triclinic ScPS4 in No. 2, conduction electrons / HSE06+SOC / S (300 K, doping 1e+18 cm⁻³): -573 μV/K / S (300 K, doping 1e+19 cm⁻³): -376 μV/K / S (300 K, doping 1e+20 cm⁻³): -186 μV/K / S (300 K, doping 1e+21 cm⁻³): -41 μV/K
Sr3Sn2O7 in I4/mmm, holes / HSE06+SOC / S (300 K, doping 1e+18 cm⁻³): 618 μV/K / S (300 K, doping 1e+19 cm⁻³): 420 μV/K / S (300 K, doping 1e+20 cm⁻³): 227 μV/K / S (300 K, doping 1e+21 cm⁻³): 81 μV/K
monoclinic Rb2TeSe4 in No. 12, holes / r²SCAN+SOC (remark: The undoped crystal's own electrons and holes change the coefficient by 10 μV/K or more up to 10¹⁸ per cm³ at 900 K, and the second set's often at heavier doping and lower temperature too. Those values hang on the gap, and on giving electrons and holes the same relaxation time. r2SCAN usually makes a gap too narrow. HSE06 gives these bands a gap of 1.62 eV) / S (300 K, doping 1e+18 cm⁻³): 577 μV/K / S (300 K, doping 1e+19 cm⁻³): 384 μV/K / S (300 K, doping 1e+20 cm⁻³): 214 μV/K / S (300 K, doping 1e+21 cm⁻³): 81 μV/K
hexagonal ZnKAs in No. 194, holes / r²SCAN+SOC (remark: The undoped crystal's own electrons and holes change the coefficient by 10 μV/K or more up to 10¹⁸ per cm³ at 900 K, and the second set's often at heavier doping and lower temperature too. Those values hang on the gap, and on giving electrons and holes the same relaxation time. r2SCAN usually makes a gap too narrow. HSE06 gives these bands a gap of 1.15 eV) / S (300 K, doping 1e+18 cm⁻³): 375 μV/K / S (300 K, doping 1e+19 cm⁻³): 196 μV/K / S (300 K, doping 1e+20 cm⁻³): 96 μV/K / S (300 K, doping 1e+21 cm⁻³): 41 μV/K
M-YTaO4 in C2/c, holes / r²SCAN+SOC / S (300 K, doping 1e+18 cm⁻³): 629 μV/K / S (300 K, doping 1e+19 cm⁻³): 432 μV/K / S (300 K, doping 1e+20 cm⁻³): 241 μV/K / S (300 K, doping 1e+21 cm⁻³): 96 μV/K
triclinic ordered Ga1.75Al0.25O3 in No. 2, holes / r²SCAN+SOC / S (300 K, doping 1e+18 cm⁻³): 723 μV/K / S (300 K, doping 1e+19 cm⁻³): 525 μV/K / S (300 K, doping 1e+20 cm⁻³): 328 μV/K / S (300 K, doping 1e+21 cm⁻³): 145 μV/K
monoclinic ZnBiF5 in No. 15, holes / HSE06+SOC / S (300 K, doping 1e+18 cm⁻³): 688 μV/K / S (300 K, doping 1e+19 cm⁻³): 489 μV/K / S (300 K, doping 1e+20 cm⁻³): 290 μV/K / S (300 K, doping 1e+21 cm⁻³): 96 μV/K
trigonal ordered Ba0.5Ca0.5Al2O4 in No. 162, conduction electrons / HSE06+SOC / S (300 K, doping 1e+18 cm⁻³): -376 μV/K / S (300 K, doping 1e+19 cm⁻³): -188 μV/K / S (300 K, doping 1e+20 cm⁻³): -54 μV/K
cubic ordered Ga0.25Al0.75Sb in No. 215, conduction electrons / HSE06+SOC / S (300 K, doping 1e+18 cm⁻³): -242 μV/K / S (300 K, doping 1e+19 cm⁻³): -88 μV/K / S (300 K, doping 1e+20 cm⁻³): -40 μV/K
Ag2HgGeTe3Se in Cm, electrons / HSE06+SOC / S (300 K, doping 1e+18 cm⁻³): -216 μV/K / S (300 K, doping 1e+19 cm⁻³): -103 μV/K / S (300 K, doping 1e+20 cm⁻³): -56 μV/K
keatite (SiO2), holes / r²SCAN+SOC (remark: The holes are so heavy that they may hop rather than move in bands, which the calculation assumes) / S (300 K, doping 1e+18 cm⁻³): 764 μV/K / S (300 K, doping 1e+19 cm⁻³): 566 μV/K / S (300 K, doping 1e+20 cm⁻³): 367 μV/K / S (300 K, doping 1e+21 cm⁻³): 167 μV/K
monoclinic Li3ScB2O6 in No. 14, conduction electrons / HSE06+SOC / S (300 K, doping 1e+18 cm⁻³): -602 μV/K / S (300 K, doping 1e+19 cm⁻³): -406 μV/K / S (300 K, doping 1e+20 cm⁻³): -225 μV/K / S (300 K, doping 1e+21 cm⁻³): -91 μV/K
Mg2Al2Te2S3 in P-3m1, electrons / HSE06+SOC / S (300 K, doping 1e+18 cm⁻³): -499 μV/K / S (300 K, doping 1e+19 cm⁻³): -305 μV/K / S (300 K, doping 1e+20 cm⁻³): -139 μV/K / S (300 K, doping 1e+21 cm⁻³): -37 μV/K
CaYBiSe4 in P2/m, holes / HSE06+SOC / S (300 K, doping 1e+18 cm⁻³): 444 μV/K / S (300 K, doping 1e+19 cm⁻³): 261 μV/K / S (300 K, doping 1e+20 cm⁻³): 161 μV/K / S (300 K, doping 1e+21 cm⁻³): 78 μV/K
cubic HfOS in No. 198, conduction electrons / r²SCAN+SOC / S (300 K, doping 1e+18 cm⁻³): -616 μV/K / S (300 K, doping 1e+19 cm⁻³): -418 μV/K / S (300 K, doping 1e+20 cm⁻³): -231 μV/K / S (300 K, doping 1e+21 cm⁻³): -89 μV/K
α-Hf2O9P2 in No. 12, conduction electrons / r²SCAN+SOC / S (300 K, doping 1e+18 cm⁻³): -641 μV/K / S (300 K, doping 1e+19 cm⁻³): -442 μV/K / S (300 K, doping 1e+20 cm⁻³): -245 μV/K / S (300 K, doping 1e+21 cm⁻³): -59 μV/K
barium tetragermanate-type BaSi4O9 in No. 150, holes / r²SCAN+SOC / S (300 K, doping 1e+18 cm⁻³): 659 μV/K / S (300 K, doping 1e+19 cm⁻³): 461 μV/K / S (300 K, doping 1e+20 cm⁻³): 268 μV/K / S (300 K, doping 1e+21 cm⁻³): 102 μV/K
monoclinic CdCu2SiSe3S in No. 8, conduction electrons / HSE06+SOC / S (300 K, doping 1e+18 cm⁻³): -261 μV/K / S (300 K, doping 1e+19 cm⁻³): -98 μV/K / S (300 K, doping 1e+20 cm⁻³): -27 μV/K
monoclinic V2Bi4O11 in No. 8, holes / r²SCAN+SOC / S (300 K, doping 1e+18 cm⁻³): 606 μV/K / S (300 K, doping 1e+19 cm⁻³): 409 μV/K / S (300 K, doping 1e+20 cm⁻³): 218 μV/K / S (300 K, doping 1e+21 cm⁻³): 71 μV/K
HgGa4As4S in R3m, holes / HSE06+SOC / S (300 K, doping 1e+18 cm⁻³): 350 μV/K / S (300 K, doping 1e+19 cm⁻³): 181 μV/K / S (300 K, doping 1e+20 cm⁻³): 80 μV/K / S (300 K, doping 1e+21 cm⁻³): 39 μV/K
AgPtF5 in C2/c, holes / r²SCAN+SOC (remark: The undoped crystal's own electrons and holes change the coefficient by 10 μV/K or more up to 10²⁰ per cm³ at 600 K and up to 10²¹ at 900 K, and the second set's often at heavier doping and lower temperature too. Those values, of which some even have their sign reversed, hang on the gap, and on giving electrons and holes the same relaxation time. r2SCAN usually makes a gap too narrow. HSE06 gives these bands a gap of 1.82 eV; The holes are so heavy that they may hop rather than move in bands, which the calculation assumes) / S (300 K, doping 1e+18 cm⁻³): 734 μV/K / S (300 K, doping 1e+19 cm⁻³): 538 μV/K / S (300 K, doping 1e+20 cm⁻³): 340 μV/K / S (300 K, doping 1e+21 cm⁻³): 146 μV/K
tetragonal ordered ZnGe0.5Si0.5As2 in No. 82, holes / HSE06+SOC / S (300 K, doping 1e+18 cm⁻³): 418 μV/K / S (300 K, doping 1e+19 cm⁻³): 239 μV/K / S (300 K, doping 1e+20 cm⁻³): 104 μV/K / S (300 K, doping 1e+21 cm⁻³): 39 μV/K
triclinic Ca5Ge3O11 in No. 2, conduction electrons / r²SCAN+SOC / S (300 K, doping 1e+18 cm⁻³): -398 μV/K / S (300 K, doping 1e+19 cm⁻³): -208 μV/K / S (300 K, doping 1e+20 cm⁻³): -66 μV/K
SmPdAs in P63mc, electrons / r²SCAN+SOC (remark: The undoped crystal's own electrons and holes change the coefficient by 10 μV/K or more up to 10²¹ per cm³ at 300 K, up to 10²¹ at 600 K and up to 10²¹ at 900 K, and the second set's often at heavier doping and lower temperature too. Those values hang on the overlap, and on giving electrons and holes the same relaxation time. r2SCAN can close a real gap. In the DFT code and without spin-orbit coupling, HSE06 gives these bands no gap) / S (300 K, doping 1e+18 cm⁻³): -13 μV/K / S (300 K, doping 1e+19 cm⁻³): -13 μV/K / S (300 K, doping 1e+20 cm⁻³): -17 μV/K / S (300 K, doping 1e+21 cm⁻³): -36 μV/K